## α-cristobalite SiO2(101) with 4.9 F per nm², etch step (*O)3SiF + CF3(g) → (*O)2SiF• + *OCF3 (CF3• breaking the Si-O back bond, from the O side), 1.63 nm² cell
rev-vdW-DF2//r2SCAN+rVV10 results
remark: not checked against measurements
adsorption energy before reaction (negative if bound): -0.15 eV
reaction energy (from the separated reactants to the product, at the best site found): 1.51 eV

## otherwise hydrogen-covered silicon (001)-(2×1) surface, reaction AsH2C(CH3)3(g) → AsHC(CH3)3* + H* (dissociative adsorption) at neighbouring atoms of two dimers in one row (bare Si and bare Si), 2.36 nm² slab cell
ωB97M-V//r2SCAN+rVV10 results
remark: not checked against measurements
adsorption energy before reaction (negative if bound): -1.53 eV
reaction energy (from the separated reactants to the product): -3.21 eV